Relaxed structures from a DFT study of Cu on Ga's site at the perfect basal screw dislocation in GaN (P63mc)

They can include metastable forms and reference structures, such as a clean host or a free molecule. Learned potentials proposed many of the starting structures, and made any amorphous part.

The defect in the dipole's cell (CuGa287N288), relaxed in r2SCAN:
576
Lattice="16.6421 -15.5336 1.5917 16.5744 15.5336 -1.592 0 0 12.7345" pbc="T T T"
N 23.27 7.438 -0.701
Ga 10.37 8.073 -0.613
N 12.212 7.443 -0.469
Ga 21.435 8.09 -0.528
N 21.436 10.043 -0.5
Ga 12.216 10.661 -0.471
N 21.432 4.873 -0.431
Ga 12.222 5.495 -0.417
N 17.74 7.455 -0.416
Ga 15.899 8.089 -0.4
N 15.901 10.039 -0.395
Ga 17.739 10.68 -0.395
Ga 21.415 2.923 -0.29
N 15.907 4.862 -0.322
Ga 17.742 5.505 -0.339
N 17.736 12.63 -0.316
Ga 15.897 13.265 -0.284
N 12.205 2.261 -0.19
N 17.733 2.272 -0.164
Ga 15.897 2.913 -0.161
N 15.935 -0.319 0.122
Ga 17.765 0.326 0.091
Ga 23.268 0.342 0.142
N 21.463 -0.328 0.161
Ga 12.24 0.316 0.173
N 3.862 2.274 0.214
Ga 29.75 2.912 0.211
N 17.767 -2.904 0.318
Ga 15.93 -2.27 0.292
N 12.245 -2.92 0.384
Ga 21.481 -2.284 0.417
N 10.43 -0.325 0.373
N 26.023 2.236 0.385
Ga 10.413 -2.269 0.527
N 10.403 -5.501 0.648
Ga 7.61 2.903 0.566
N 7.613 4.851 0.618
Ga 26.053 5.484 0.626
Ga 23.315 -4.858 0.678
N 23.305 -2.914 0.673
Ga 6.701 -4.848 0.932
Ga 24.204 8.084 0.87
N 27.022 -5.516 0.966
N 6.689 -2.893 0.962
Ga 24.23 2.882 0.996
N 24.221 4.84 0.956
Ga 9.445 5.486 0.97
N 9.433 7.436 0.964
Ga 27.04 -2.287 1.104
N 20.501 7.46 1.077
Ga 13.136 8.082 1.131
N 13.141 10.029 1.128
Ga 20.504 10.679 1.109
N 28.873 -2.929 1.23
Ga 4.853 -2.271 1.176
N 9.394 2.247 1.242
N 13.148 4.857 1.198
Ga 20.502 5.511 1.164
N 14.978 7.45 1.192
Ga 18.661 8.094 1.169
N 18.663 10.044 1.187
Ga 14.976 10.673 1.201
N 27.095 -0.347 1.308
Ga 6.644 0.351 1.321
N 20.478 2.272 1.342
N 18.666 4.87 1.258
Ga 14.983 5.501 1.258
N 14.98 12.622 1.294
Ga 18.657 13.267 1.285
N 4.837 -0.32 1.396
N 14.971 2.268 1.445
Ga 13.137 2.91 1.391
Ga 18.652 2.919 1.407
N 32.543 -0.319 1.477
Ga 1.152 0.328 1.492
Ga 28.881 0.315 1.455
N 15.009 -13.263 1.736
N 18.697 -0.316 1.705
Ga 15.001 0.32 1.696
Ga 20.525 0.336 1.706
Ga 18.681 -12.613 1.759
N 13.177 -0.324 1.779
N 28.827 2.264 1.796
Ga 4.795 2.926 1.846
N 18.699 -10.663 1.917
Ga 15.017 -10.031 1.926
N 15.007 -2.911 1.899
Ga 13.17 -2.273 1.948
Ga 18.698 -2.269 1.898
N 13.182 -10.673 1.991
Ga 20.536 -10.023 2.005
N 15.009 -8.081 1.994
Ga 18.697 -7.44 2.011
N 18.699 -5.489 1.998
Ga 15.009 -4.86 1.99
N 20.534 -2.902 2.009
Ga 9.445 0.318 1.956
N 6.591 2.242 2.03
Ga 26.995 2.903 1.962
N 20.535 -8.075 2.102
Ga 13.168 -7.449 2.059
N 13.171 -5.5 2.071
Ga 20.541 -4.856 2.075
N 24.345 -0.328 2.08
N 9.465 -8.094 2.23
N 9.462 -2.906 2.16
N 26.999 4.852 2.18
Ga 6.665 5.49 2.201
Ga 24.239 -7.453 2.315
N 24.247 -5.502 2.292
Ga 9.472 -4.857 2.252
Ga 24.264 -2.254 2.268
N 7.634 -5.494 2.5
Ga 26.086 -4.867 2.541
Ga 7.64 -2.256 2.543
N 23.27 7.444 2.481
N 26.083 -2.923 2.649
N 10.389 4.849 2.602
Ga 23.275 5.489 2.554
Ga 10.367 8.08 2.57
N 23.201 2.248 2.705
N 12.208 7.447 2.716
Ga 21.433 8.093 2.654
N 21.436 10.045 2.683
Ga 12.21 10.667 2.712
N 3.921 -2.902 2.767
Ga 29.785 -2.275 2.849
N 7.689 -0.313 2.757
Ga 10.378 2.906 2.832
N 21.43 4.879 2.754
Ga 12.22 5.498 2.767
Ga 17.739 5.508 2.844
N 17.738 7.458 2.768
Ga 15.897 8.091 2.785
N 15.899 10.041 2.792
Ga 17.737 10.681 2.789
Ga 26.064 0.302 2.874
Ga 21.406 2.929 2.897
N 15.904 4.864 2.863
N 17.732 12.631 2.869
Ga 15.892 13.266 2.904
N 29.802 -0.327 3.033
Ga 3.901 0.34 3.038
N 12.205 2.261 2.993
N 17.724 2.273 3.019
Ga 15.892 2.914 3.022
N 2.077 -0.316 3.061
Ga 31.619 0.322 3.09
N 17.762 -13.26 3.33
Ga 15.931 -12.618 3.342
N 15.928 -0.319 3.304
Ga 17.756 0.326 3.267
N 21.446 -0.319 3.356
Ga 12.239 0.316 3.355
Ga 23.247 0.359 3.422
N 3.862 2.275 3.398
Ga 29.753 2.914 3.393
N 15.941 -10.669 3.504
Ga 17.776 -10.026 3.515
N 17.768 -2.904 3.497
Ga 15.93 -2.27 3.473
N 26.012 2.249 3.549
N 21.465 -10.657 3.599
Ga 12.255 -10.034 3.606
N 17.773 -8.076 3.596
Ga 15.933 -7.443 3.585
N 15.934 -5.493 3.583
Ga 17.773 -4.855 3.579
N 12.245 -2.919 3.566
Ga 21.469 -2.272 3.6
N 10.43 -0.324 3.555
N 12.241 -8.083 3.659
Ga 21.467 -7.442 3.708
N 21.472 -5.49 3.684
Ga 12.244 -4.866 3.667
Ga 10.412 -2.268 3.71
Ga 10.4 -7.449 3.805
N 10.404 -5.497 3.83
N 23.3 -2.895 3.846
Ga 7.611 2.904 3.75
N 7.614 4.853 3.802
Ga 26.056 5.498 3.804
N 23.304 -8.09 3.886
Ga 23.311 -4.847 3.857
N 27.014 -5.505 4.149
Ga 6.7 -4.846 4.114
N 6.69 -2.892 4.145
N 24.222 4.862 4.136
N 9.43 7.445 4.148
Ga 24.204 8.093 4.05
Ga 24.226 2.913 4.162
Ga 9.444 5.492 4.154
Ga 27.022 -2.269 4.28
Ga 20.497 5.518 4.345
N 20.499 7.465 4.26
Ga 13.132 8.088 4.315
N 13.133 10.036 4.312
Ga 20.504 10.682 4.292
N 28.855 -2.921 4.412
Ga 4.854 -2.27 4.359
N 9.394 2.247 4.426
N 13.146 4.859 4.382
N 18.662 4.874 4.441
Ga 14.98 5.503 4.441
N 14.974 7.453 4.376
Ga 18.66 8.097 4.353
N 18.664 10.046 4.37
Ga 14.97 10.677 4.385
N 27.045 -0.325 4.461
Ga 6.645 0.351 4.504
N 20.463 2.278 4.528
N 14.965 12.627 4.479
Ga 18.658 13.268 4.467
N 4.839 -0.319 4.579
Ga 28.851 0.318 4.629
N 14.967 2.27 4.629
Ga 13.133 2.912 4.575
Ga 18.64 2.924 4.589
N 32.533 -0.319 4.669
Ga 1.146 0.328 4.68
N 15.011 -13.263 4.921
Ga 18.681 -12.612 4.945
N 18.674 -0.318 4.887
Ga 14.994 0.321 4.876
Ga 20.491 0.342 4.883
N 13.172 -0.324 4.961
N 28.819 2.266 4.973
Ga 4.796 2.927 5.03
N 18.699 -10.662 5.101
Ga 15.019 -10.031 5.109
N 15.006 -2.911 5.08
Ga 13.169 -2.273 5.131
Ga 18.69 -2.27 5.081
Ga 9.446 0.318 5.14
Ga 26.995 2.915 5.129
N 13.185 -10.672 5.174
Ga 20.536 -10.02 5.189
N 15.01 -8.081 5.177
Ga 13.17 -7.447 5.243
Ga 18.696 -7.44 5.195
N 18.699 -5.49 5.181
Ga 15.009 -4.86 5.172
N 20.528 -2.901 5.19
N 24.308 -0.311 5.225
N 6.591 2.243 5.213
N 20.536 -8.072 5.285
N 13.171 -5.498 5.254
Ga 20.539 -4.855 5.257
N 9.463 -2.904 5.344
N 9.466 -8.084 5.412
Ga 9.473 -4.853 5.435
Ga 24.249 -2.248 5.447
N 27 4.861 5.356
Ga 6.665 5.491 5.384
Ga 24.236 -7.442 5.499
N 24.24 -5.485 5.477
N 7.635 -5.488 5.683
Ga 26.079 -4.854 5.723
Ga 7.641 -2.255 5.726
Ga 23.271 5.512 5.73
N 23.267 7.46 5.662
N 26.067 -2.906 5.827
N 10.388 4.85 5.785
Ga 10.362 8.09 5.755
Ga 21.43 8.1 5.836
N 7.689 -0.312 5.941
N 23.195 2.273 5.869
N 21.429 4.888 5.935
N 12.203 7.452 5.899
N 21.435 10.05 5.867
Ga 12.201 10.674 5.898
N 3.921 -2.9 5.95
Ga 29.765 -2.271 6.034
Ga 26.043 0.329 6.045
Ga 10.378 2.907 6.016
N 15.903 4.865 6.046
Ga 12.218 5.501 5.951
Ga 17.737 5.511 6.028
N 17.737 7.46 5.952
Ga 15.896 8.093 5.968
N 15.899 10.042 5.972
Ga 17.737 10.682 5.971
Ga 21.396 2.941 6.072
N 17.733 12.631 6.05
Ga 15.893 13.267 6.083
N 2.08 -0.316 6.242
N 29.758 -0.322 6.221
Ga 3.902 0.34 6.221
N 12.205 2.262 6.178
N 17.717 2.274 6.203
Ga 15.886 2.916 6.206
Ga 31.593 0.321 6.277
Ga 17.734 0.327 6.445
N 17.759 -13.259 6.515
Ga 15.927 -12.62 6.529
N 15.913 -0.321 6.486
N 21.422 -0.316 6.521
Ga 12.24 0.316 6.54
Ga 23.204 0.402 6.562
N 3.862 2.275 6.582
Ga 29.739 2.908 6.579
N 15.939 -10.67 6.69
Ga 17.774 -10.027 6.699
N 17.762 -2.909 6.679
Ga 15.925 -2.271 6.657
N 10.43 -0.324 6.74
N 26.012 2.266 6.712
N 21.465 -10.656 6.782
Ga 12.258 -10.032 6.788
N 12.242 -8.081 6.842
N 17.771 -8.077 6.779
Ga 15.931 -7.445 6.769
N 15.931 -5.495 6.767
Ga 17.77 -4.859 6.762
N 12.246 -2.917 6.75
Ga 21.456 -2.271 6.783
Ga 21.469 -7.44 6.89
N 21.475 -5.486 6.866
Ga 12.245 -4.864 6.852
Ga 10.413 -2.268 6.894
Ga 7.61 2.904 6.933
Ga 10.403 -7.443 6.988
N 10.405 -5.493 7.014
Ga 23.311 -4.829 7.048
N 23.298 -2.86 7.042
N 7.613 4.853 6.985
Ga 26.065 5.509 6.984
N 23.304 -8.089 7.068
Ga 24.204 8.09 7.237
N 27.003 -5.489 7.334
Ga 6.701 -4.845 7.298
N 6.691 -2.891 7.329
Ga 24.247 2.966 7.297
N 24.229 4.899 7.301
Ga 9.443 5.491 7.336
N 9.428 7.443 7.328
N 20.501 7.468 7.445
Ga 4.854 -2.27 7.542
Ga 26.992 -2.259 7.469
Ga 20.497 5.524 7.524
Ga 13.134 8.088 7.497
Ga 18.659 8.098 7.537
N 13.137 10.036 7.489
Ga 20.504 10.682 7.477
N 28.832 -2.911 7.6
N 9.394 2.247 7.61
N 13.147 4.859 7.564
N 18.665 4.873 7.624
Ga 14.981 5.503 7.626
N 14.975 7.453 7.559
N 18.664 10.047 7.554
Ga 14.974 10.676 7.567
Ga 18.658 13.269 7.65
N 26.955 -0.317 7.668
Ga 6.645 0.351 7.688
N 20.46 2.27 7.707
N 14.973 12.625 7.657
N 4.839 -0.319 7.762
N 32.537 -0.318 7.84
Ga 28.803 0.314 7.829
N 14.968 2.269 7.816
Ga 13.134 2.912 7.76
Ga 18.635 2.923 7.771
Ga 1.148 0.329 7.858
Ga 20.452 0.319 8.048
N 14.999 -13.264 8.105
Ga 18.681 -12.612 8.128
N 13.174 -0.324 8.148
N 18.643 -0.327 8.06
Ga 14.997 0.32 8.066
N 28.801 2.261 8.161
Ga 4.796 2.927 8.213
N 18.699 -10.661 8.285
Ga 15.014 -10.033 8.294
N 15.007 -2.911 8.267
Ga 13.169 -2.273 8.316
Ga 18.684 -2.279 8.264
Ga 9.446 0.318 8.324
Ga 26.975 2.901 8.324
N 13.178 -10.676 8.36
Ga 20.536 -10.02 8.372
N 15.008 -8.082 8.361
Ga 13.168 -7.448 8.428
Ga 18.693 -7.444 8.378
N 13.17 -5.499 8.439
N 18.692 -5.495 8.365
Ga 15.008 -4.861 8.357
Ga 20.534 -4.867 8.438
N 20.518 -2.922 8.366
N 24.234 -0.186 8.41
N 6.591 2.242 8.397
N 20.535 -8.071 8.467
N 9.463 -2.905 8.528
N 26.99 4.849 8.542
N 9.47 -8.077 8.595
Ga 9.473 -4.855 8.62
Ga 6.664 5.49 8.566
Ga 24.234 -7.443 8.681
N 24.236 -5.486 8.658
Ga 24.195 -2.193 8.679
N 7.634 -5.49 8.868
Ga 26.064 -4.837 8.911
Ga 7.641 -2.255 8.91
Ga 23.287 5.492 8.925
N 23.271 7.446 8.85
Ga 10.366 8.083 8.931
N 26.032 -2.873 9.023
N 23.269 2.385 8.965
N 10.389 4.85 8.967
Ga 21.435 8.095 9.022
N 3.921 -2.9 9.134
N 7.689 -0.312 9.125
N 21.434 4.889 9.116
Ga 12.22 5.499 9.133
N 12.207 7.449 9.081
N 17.739 7.457 9.136
N 21.436 10.046 9.051
Ga 12.211 10.669 9.078
Ga 29.776 -2.269 9.212
Ga 10.378 2.906 9.199
Ga 21.384 2.956 9.237
N 15.907 4.863 9.229
Ga 17.741 5.508 9.213
Ga 15.898 8.091 9.151
N 15.901 10.04 9.155
Ga 17.738 10.681 9.155
N 17.735 12.631 9.234
Ga 15.896 13.266 9.265
N 2.079 -0.315 9.423
N 29.785 -0.322 9.378
Ga 3.902 0.34 9.403
Ga 25.972 0.343 9.351
Ga 31.608 0.323 9.447
Cu 22.884 0.612 9.413
N 12.205 2.261 9.361
N 17.726 2.271 9.391
Ga 15.893 2.914 9.392
Ga 17.751 0.323 9.643
N 17.758 -13.259 9.697
Ga 15.925 -12.619 9.709
N 21.358 -0.399 9.671
N 15.925 -0.321 9.676
Ga 12.24 0.316 9.725
Ga 15.927 -2.271 9.843
N 3.862 2.275 9.764
Ga 29.74 2.911 9.76
N 15.938 -10.67 9.872
Ga 17.773 -10.028 9.882
Ga 17.771 -4.859 9.948
N 12.245 -2.919 9.935
N 17.766 -2.907 9.869
N 10.431 -0.325 9.924
N 26.009 2.255 9.931
N 21.464 -10.657 9.965
Ga 12.25 -10.037 9.973
N 12.239 -8.085 10.027
N 17.77 -8.079 9.964
Ga 15.93 -7.445 9.953
N 15.932 -5.495 9.952
Ga 12.244 -4.866 10.036
Ga 21.443 -2.308 9.975
Ga 21.467 -7.442 10.076
N 21.469 -5.489 10.053
Ga 10.413 -2.269 10.079
Ga 7.61 2.903 10.116
N 23.303 -8.091 10.25
Ga 10.4 -7.448 10.177
N 10.404 -5.497 10.2
Ga 23.309 -4.842 10.232
N 23.287 -2.883 10.236
N 7.614 4.852 10.168
Ga 26.051 5.48 10.177
Ga 24.204 8.085 10.423
N 27.014 -5.5 10.5
Ga 6.701 -4.847 10.483
N 6.69 -2.892 10.513
N 24.218 4.836 10.506
Ga 9.445 5.489 10.519
N 9.434 7.441 10.511
Ga 24.226 2.862 10.553
N 20.502 7.461 10.628
Ga 4.854 -2.27 10.726
Ga 27.026 -2.258 10.658
N 13.149 4.857 10.747
Ga 20.502 5.516 10.721
N 14.977 7.45 10.742
Ga 13.135 8.083 10.68
Ga 18.662 8.096 10.721
N 13.14 10.03 10.673
N 18.665 10.045 10.737
Ga 20.505 10.68 10.661
N 28.86 -2.92 10.775
N 27.079 -0.324 10.827
N 9.394 2.246 10.793
N 18.67 4.867 10.808
Ga 14.983 5.501 10.809
Ga 14.976 10.674 10.75
N 14.98 12.622 10.842
Ga 18.658 13.267 10.834
N 4.839 -0.319 10.946
Ga 6.645 0.351 10.871
N 20.492 2.264 10.882
Ga 13.136 2.91 10.943
N 32.539 -0.318 11.02
Ga 1.15 0.328 11.04
Ga 28.869 0.32 10.996
N 14.971 2.268 10.999
Ga 18.656 2.915 10.956
N 15 -13.263 11.286
Ga 18.681 -12.613 11.31
N 13.176 -0.324 11.332
N 18.695 -0.319 11.255
Ga 15 0.32 11.251
Ga 20.531 0.319 11.26
N 28.82 2.266 11.347
Ga 4.796 2.926 11.396
N 13.178 -10.675 11.541
N 18.699 -10.662 11.468
Ga 15.014 -10.033 11.477
N 15.008 -8.082 11.545
N 18.694 -5.494 11.55
Ga 15.008 -4.861 11.542
N 15.007 -2.911 11.451
Ga 13.17 -2.274 11.5
Ga 18.692 -2.272 11.453
Ga 9.445 0.318 11.507
Ga 26.987 2.893 11.528
Ga 20.535 -10.022 11.555
Ga 13.167 -7.45 11.612
Ga 18.694 -7.444 11.562
N 13.171 -5.501 11.623
Ga 20.536 -4.867 11.632
N 20.522 -2.918 11.573
N 6.591 2.242 11.58
N 20.534 -8.074 11.652
N 9.462 -2.906 11.712
N 24.493 -0.393 11.729
N 26.994 4.845 11.731
N 9.464 -8.096 11.78
N 24.248 -5.498 11.839
Ga 9.472 -4.856 11.805
Ga 6.665 5.487 11.75
Ga 24.238 -7.45 11.864
Ga 24.294 -2.264 11.854
N 7.634 -5.494 12.052
Ga 26.095 -4.875 12.094
Ga 7.64 -2.256 12.094
Ga 23.279 5.48 12.109
N 26.112 -2.948 12.205
N 23.213 2.242 12.238
N 10.389 4.848 12.151
N 3.922 -2.902 12.318
N 7.689 -0.313 12.309
Ga 29.783 -2.274 12.396
Ga 10.378 2.905 12.382
Ga 26.109 0.269 12.486
N 2.079 -0.316 12.607
N 29.801 -0.325 12.572
Ga 3.902 0.339 12.588
Ga 31.619 0.322 12.635
N 17.759 -13.259 12.88
Ga 15.927 -12.619 12.891
N 15.938 -10.669 13.055
N 21.465 -10.658 13.149
Ga 17.774 -10.027 13.066
N 17.771 -8.078 13.148
Ga 15.932 -7.444 13.136
N 15.933 -5.494 13.135
Ga 17.772 -4.856 13.132
Ga 12.251 -10.038 13.157
N 12.239 -8.086 13.21
N 21.472 -5.497 13.238
Ga 12.243 -4.867 13.219
Ga 21.467 -7.447 13.26
N 23.305 -8.094 13.434
Ga 10.398 -7.454 13.359
